crystal  system  method  remark  thermodynamically stable charge state for E_F at the GaAs valence band maximum [e]  favored charge state under n-type-limit conditions, E_F = E_C of GaAs [e]
near-interface V_As in a pseudomorphic Al0.25Ga0.75As/GaAs(001) heterostructure  d_int = 2.1 Å in Al0.25Ga0.75As (interface #1), 1NN shell: 1 Al, 3 Ga  HISS  one site in one model; shallow levels aren't counted  3  -3
As vacancy near the interface of Al2O3 on As-terminated GaAs(001)  9.4 Å into the GaAs from interface 1, the upper As-terminated (001) face of GaAs against Al2O3, at a site bonded to 4 Ga  TASK  one site in one model; shallow levels aren't counted; the defect moves or rebonds away from this site  1  -3
Ga_As substitutional defect near the HfO2/GaAs(110) interface  3.1 Å from interface 1 toward the GaAs bulk, top (110) GaAs/HfO2 boundary, bonds to 4 Ga  hybrid DFT (HSE06)  one site in one model; shallow levels aren't counted; includes a wider rearrangement of the stack  2  -2